* 4H-SiC, vacancy on C's site, 4H polytype, quasi-cubic (k) C site, charge +2, no free-carrier scattering, 1e20 defects/cm³: r2SCAN + T-matrix and Boltzmann transport (remark: this method missed its lab check on dopants that give free carriers; the defect's scattering is probably a little low; a lower structure may have been missed; this charge state may not be the stable one) lattice thermal conductivity perpendicular to the c axis at 300 K 195 W/mK, κL ∥ c at 300 K 173 W/mK
* wurtzite InN in P6₃mc, As(In), charge +2, no free-carrier scattering, 1e20 defects/cm³: r2SCAN + T-matrix and Boltzmann transport (remark: this method missed its lab check on dopants that give free carriers; the defect's scattering is probably a little low) lattice thermal conductivity perpendicular to the c axis at 300 K 62.0 W/mK, κL ∥ c at 300 K 65.3 W/mK
* rock-salt MgO, Alᵢ, charge +3, no free-carrier scattering: r2SCAN + T-matrix and Boltzmann transport (remark: this method missed its lab check on dopants that give free carriers; the defect's scattering is probably a little low) 300 K lattice thermal conductivity at a defect density of 1E17 cm-3 53.7 W/mK, phononic thermal conductivity at 300 K with 1 × 10¹⁸ defects per cubic centimeter 53.3 W/mK, phononic thermal conductivity at 300 K with 1 × 10¹⁹ defects per cubic centimetre 49.3 W/mK, lattice thermal conductivity at 300 K for a defect concentration of 1 × 10²⁰ cm⁻³ 31.6 W/mK, κL at 300 K with 1 × 10²¹ defects/cm³ 13.1 W/mK
* w-AlN, Oᵢ, charge +1, 1 unpaired electron, no free-carrier scattering, 1e20 defects/cm³, averaged over directions: PBEsol (partly with r2SCAN force constants) + T-matrix and Boltzmann transport (remark: the same calculation in r2SCAN missed its lab check on dopants that give free carriers; the defect's scattering is probably a little low; leaves out scattering by the defect's spin or reorientation) lattice thermal conductivity at 300 K with defect scattering from force-constant changes only (defect mass neglected) 171 W/mK
* 3C-GaP, Na(Ga), charge -2, no free-carrier scattering, 1e20 defects/cm³: r2SCAN + T-matrix and Boltzmann transport (remark: this method missed its lab check on dopants that give free carriers; the defect's scattering is probably a little low) lattice contribution to thermal conductivity at 300 K including boundary scattering with Lb = 20 nm 5.86 W/mK, lattice contribution to thermal conductivity at 300 K including boundary scattering with Lb = 100 nm 11.7 W/mK, lattice contribution to thermal conductivity at 300 K including boundary scattering with Lb = 1000 nm 20.0 W/mK
* cubic InP in F4̄3m, Mgᵢ, charge +2, no free-carrier scattering: PBEsol (partly with r2SCAN force constants) + T-matrix and Boltzmann transport (remark: the same calculation in r2SCAN missed its lab check on dopants that give free carriers; the defect's scattering is probably a little low) 300 K lattice thermal conductivity at a defect density of 1E17 cm-3 51.0 W/mK, phononic thermal conductivity at 300 K with 1 × 10¹⁸ defects per cubic centimeter 50.2 W/mK, phononic thermal conductivity at 300 K with 1 × 10¹⁹ defects per cubic centimetre 44.0 W/mK, lattice thermal conductivity at 300 K for a defect concentration of 1 × 10²⁰ cm⁻³ 25.8 W/mK, κL at 300 K with 1 × 10²¹ defects/cm³ 12.6 W/mK
* beta-Ga2O3 in C2/m, Ni on Ga's site, octahedral Ga site, charge -1, 2 unpaired electrons, no free-carrier scattering, averaged over directions: HSE06 (partly with r2SCAN force constants) + T-matrix and Boltzmann transport (remark: the same calculation in r2SCAN missed its lab check on dopants that give free carriers; the defect's scattering is probably a little low; leaves out scattering by the defect's spin or reorientation) 300 K lattice thermal conductivity at a defect density of 1E17 cm-3 16.2 W/mK, phononic thermal conductivity at 300 K with 1 × 10¹⁸ defects per cubic centimeter 16.2 W/mK, phononic thermal conductivity at 300 K with 1 × 10¹⁹ defects per cubic centimetre 16.2 W/mK, lattice thermal conductivity at 300 K for a defect concentration of 1 × 10²⁰ cm⁻³ 15.9 W/mK, κL at 300 K with 1 × 10²¹ defects/cm³ 13.6 W/mK
* cubic BAs, C(B), neutral, 1 unpaired electron, 1e20 defects/cm³: HSE06 (partly with r2SCAN force constants) + T-matrix and Boltzmann transport (remark: the same calculation in r2SCAN missed its lab check; leaves out scattering by the defect's spin or reorientation; rough, as its electronic state depends on the k-points; the force constants are rough) κ_lat at 300 K with the defects modeled as pure mass disorder 1620 W/mK, κ_lat at 300 K with the defect modeled as a pure force-constant perturbation 258 W/mK
* rhombohedral GaInZnO₄ in R3m, Hf(In), ordered model, charge +1, no free-carrier scattering, 1e20 defects/cm³, averaged over directions: HSE06 (partly with r2SCAN force constants) + T-matrix and Boltzmann transport (remark: the same calculation in r2SCAN missed its lab check on dopants that give free carriers; the defect's scattering is probably a little low; the real, disordered material conducts heat much less well) κ_lat at 300 K with the defect modeled as a pure force-constant perturbation 24.1 W/mK
* tetragonal rutile SnO₂, Au(Sn), charge +1, no free-carrier scattering, averaged over directions: r2SCAN + T-matrix and Boltzmann transport (remark: this method missed its lab check on dopants that give free carriers; the defect's scattering is probably a little low) 300 K lattice thermal conductivity at a defect density of 1E17 cm-3 47.1 W/mK, phononic thermal conductivity at 300 K with 1 × 10¹⁸ defects per cubic centimeter 47.0 W/mK, phononic thermal conductivity at 300 K with 1 × 10¹⁹ defects per cubic centimetre 46.2 W/mK, lattice thermal conductivity at 300 K for a defect concentration of 1 × 10²⁰ cm⁻³ 39.6 W/mK, κL at 300 K with 1 × 10²¹ defects/cm³ 21.5 W/mK
* wurtzite GaN in P6₃mc, vacancy on N's site, charge +1, no free-carrier scattering, 1e20 defects/cm³: r2SCAN + T-matrix and Boltzmann transport (remark: this method missed its lab check on dopants that give free carriers; the defect's scattering is probably a little low; a lower structure may have been missed; this charge state may not be the stable one) lattice thermal conductivity perpendicular to the c axis at 300 K 94.9 W/mK, κL ∥ c at 300 K 90.6 W/mK
* α-Al₂O₃ in R3̄c, P(O), neutral, 1 unpaired electron, averaged over directions: r2SCAN + T-matrix and Boltzmann transport (remark: this method missed its lab check; leaves out scattering by the defect's spin or reorientation) 300 K lattice thermal conductivity at a defect density of 1E17 cm-3 39.5 W/mK, phononic thermal conductivity at 300 K with 1 × 10¹⁸ defects per cubic centimeter 39.3 W/mK, phononic thermal conductivity at 300 K with 1 × 10¹⁹ defects per cubic centimetre 37.9 W/mK, lattice thermal conductivity at 300 K for a defect concentration of 1 × 10²⁰ cm⁻³ 29.5 W/mK, κL at 300 K with 1 × 10²¹ defects/cm³ 15.0 W/mK
* monoclinic HfO2 in P21/c, C on Hf's site, charge -4, C relaxed off the site, like an interstitial beside a vacancy, no free-carrier scattering, 1e20 defects/cm³, averaged over directions: PBEsol (partly with r2SCAN force constants) + T-matrix and Boltzmann transport (remark: the same calculation in r2SCAN missed its lab check on dopants that give free carriers; the defect's scattering is probably a little low; the host's anharmonic force constants fit less well than usual) lattice contribution to thermal conductivity at 300 K including boundary scattering with Lb = 20 nm 3.94 W/mK, lattice contribution to thermal conductivity at 300 K including boundary scattering with Lb = 100 nm 5.45 W/mK, lattice contribution to thermal conductivity at 300 K including boundary scattering with Lb = 1000 nm 7.30 W/mK
* zinc-blende AlAs, B(As), charge -2, no free-carrier scattering: r2SCAN + T-matrix and Boltzmann transport (remark: this method missed its lab check on dopants that give free carriers; the defect's scattering is probably a little low) 300 K lattice thermal conductivity at a defect density of 1E17 cm-3 100 W/mK, phononic thermal conductivity at 300 K with 1 × 10¹⁸ defects per cubic centimeter 98.7 W/mK, phononic thermal conductivity at 300 K with 1 × 10¹⁹ defects per cubic centimetre 86.6 W/mK, lattice thermal conductivity at 300 K for a defect concentration of 1 × 10²⁰ cm⁻³ 50.9 W/mK, κL at 300 K with 1 × 10²¹ defects/cm³ 19.4 W/mK
* cubic diamond (C), vacancy on C's site, charge +2, no free-carrier scattering: r2SCAN + T-matrix and Boltzmann transport (remark: this method missed its lab check on dopants that give free carriers; a lower structure may have been missed; this charge state may not be the stable one) 300 K lattice thermal conductivity at a defect density of 1E17 cm-3 2330 W/mK, phononic thermal conductivity at 300 K with 1 × 10¹⁸ defects per cubic centimeter 2200 W/mK, phononic thermal conductivity at 300 K with 1 × 10¹⁹ defects per cubic centimetre 1530 W/mK, lattice thermal conductivity at 300 K for a defect concentration of 1 × 10²⁰ cm⁻³ 639 W/mK, κL at 300 K with 1 × 10²¹ defects/cm³ 226 W/mK
* beta-Si3N4 in P63/m, La on Si's site, charge -1, La relaxed off the site, like an interstitial beside a vacancy, no free-carrier scattering, 1e20 defects/cm³, averaged over directions: PBEsol (partly with r2SCAN force constants) + T-matrix and Boltzmann transport (remark: the same calculation in r2SCAN missed its lab check on dopants that give free carriers; the defect's scattering is probably a little low; this method makes the pure crystal's conductivity far too high) lattice contribution to thermal conductivity at 300 K including boundary scattering with Lb = 20 nm 13.9 W/mK, lattice contribution to thermal conductivity at 300 K including boundary scattering with Lb = 100 nm 23.1 W/mK, lattice contribution to thermal conductivity at 300 K including boundary scattering with Lb = 1000 nm 33.1 W/mK